[SevenNet-0 (machine-learned potential)] Au3In4 (space group C2/m): incompressibility = 55 GPa
[DFT-r2SCAN] ZrFeRhIn (space group F-43m): incompressibility = 178 GPa
[DFT-PBEsol] HfTiZr4In4 (space group P4/m): incompressibility = 107 GPa
[MACE-MPA-0 (machine-learned potential)] BaVCoP2 (space group I-4m2): incompressibility = 77 GPa
[DFT-PBEsol] V2RhNi (space group P4/mmm): incompressibility = 238 GPa
[DFT-PBEsol] Ca4Pd3PtZn2 (space group C2): incompressibility = 75 GPa
[PET-OMAD-S (machine-learned potential)] Li2Sn3GeTe6 (space group C2/m): incompressibility = 43 GPa
[DFT-PBEsol] V8CrRe (space group C2/m): incompressibility = 225 GPa
[MACE-MPA-0 (machine-learned potential)] CrPt6Bi (space group P4/mmm): incompressibility = 190 GPa
[PET-OMat-S (machine-learned potential)] TaPt2Al3 (space group P4/mmm): incompressibility = 170 GPa
[DFT-PBEsol] Y3Tl (space group Pm-3m): incompressibility = 52 GPa
[DFT-PBEsol] ScMnPd2 (space group P4/mmm): incompressibility = 143 GPa
[SevenNet-0 (machine-learned potential)] Ta4V2MnFe (space group P4/mmm): incompressibility = 224 GPa
[PET-OMat-S (machine-learned potential)] BaAuBiSe3 (space group P2_1/m): incompressibility = 32 GPa
[DFT-HSE06] TaPd6Zn (space group P4/mmm): incompressibility = 182 GPa
[MACE-MPA-0 (machine-learned potential)] Ti4Si3O (space group Cmmm): incompressibility = 124 GPa
[DFT-r2SCAN] Fe3CoPtNi7 (space group Pmmm): incompressibility = 212 GPa
[PET-OMAD-S (machine-learned potential)] TiSiC2 (space group R3m), R3m order with 38% unlike pairs: incompressibility = 180 GPa
[PET-OMAD-S (machine-learned potential)] YSc2Al2N5 (space group R3m): incompressibility = 202 GPa
[PET-OMat-S (machine-learned potential)] Ga9SnBi2 (space group P4/mmm) (remark: doubtful: it relaxed to a cell whose proportions differ from the given one's by over 8%): incompressibility = 42 GPa
[DFT-PBEsol] BaMnAs (space group P4/nmm), at 4.5 GPa: incompressibility = 40 GPa
[SevenNet-0 (machine-learned potential)] Zn2Si2As3Sb (space group C2): incompressibility = 62 GPa
[SevenNet-0 (machine-learned potential)] ScTi2NiO6 (space group R3): incompressibility = 162 GPa
[DFT-r2SCAN] Pt6PbAl (space group P4/mmm): incompressibility = 211 GPa